DFT results

Cd7ZnTe8 (space group F-43m)
functional: r²SCAN+rVV10
remark: without LO-TO splitting
maximum zone-center phonon frequency (no LO-TO splitting): 158 cm⁻¹

GdMoO$_{4}$Cl (space group No. 12), at 300 K
functional: r²SCAN
phononic part of the thermal conductivity for heat flow along the crystallographic a axis: 1.8 W/m·K
κ$_{L}$ along b: 1.7 W/m·K
c-axis phonon thermal conductivity k$_{ph}$: 2.0 W/m·K